First-principles data

Q: What does rVV10 give for S₃Se₂TeZr₃ (P3m1)?
A: The elastic constant C33 is 43.41 GPa, the elastic constant C44 is 10.25 GPa and the Poisson's ratio (Hill average) is 0.249.

Task: estimate the hybrid DFT (HSE06) result for BaCo₂Ga₄Mg₂Sr (P4/mmm).
Answer: calculated band gap 0.00 eV

Q: What does vdW-DF3-opt2 give for Ba₄In₂O (I4₁/amd)?
A: The density of states within about 0.4 eV of the Fermi level is 0.407 states/eV per atom.

Q: What does DFT (r2SCAN) give for AuAg2GeSe4 (I-4)?
A: The lattice constant a is 5.910 Å and the lattice constant c is 11.69 Å.

Q: What does hybrid DFT (HSE06) give for FeGe₂Nb (100) (P4/nmm) (t_film = 5.4 Å) (remark: doubtful)?
A: The work function is 4.29 eV.

Q: What does SCAN+rVV10 give for GaTi (001) (I4₁/amd) (t_film = 19.2 Å)?
A: The work function is 3.79 eV.

Q: What does hybrid DFT (HSE06) give for Ir-site Mn in L12 Ir₃Ti (Pm3̄m) (1 out of 24)?
A: The substitution energy is 0.67 eV.

Task: estimate the SOGGA result for Ge₂ScY (Pmc2₁) (remark: doubtful: it includes the strain energy of another functional's geometry).
Answer: formation energy -0.93 eV per atom

Q: What does DFT (r2SCAN) give for Li substituting for Cu (next to 2 Al, 6 Cu, 2 Nb and 2 Ta) in TaNbCu3Al3 (P4mm) (1 in 12)?
A: The lattice constant a is 3.843 Å, the lattice constant c is 7.946 Å, the mean distance from the doped site to its 12 nearest neighbours is 2.679 Å and the change in volume per atom is 0.183 %.

Task: estimate the rev-vdW-DF2 result for ordered Hf₀.₅Ti₀.₅N (P6₃/mmc).
Answer: density of states within about 0.2 eV of the Fermi level 0.072 states/eV per atom

Task: estimate the hybrid DFT (HSE06) result for Cu₂Mg₃Y₃Zn (P31m).
Answer: density of states within about 0.4 eV of the Fermi level 0.602 states/eV per atom

Task: estimate the PBEsol+DMFT result for Ni-site Co (next to 4 Fe, 4 Mn and 4 Ni) in Fe₅MnNi₄ (P4/mmm) (Co doping level: 12.5%).
Answer: largest lasting moment of a d shell in the paramagnet 1.976 μB and largest instantaneous moment of a d shell 2.550 μB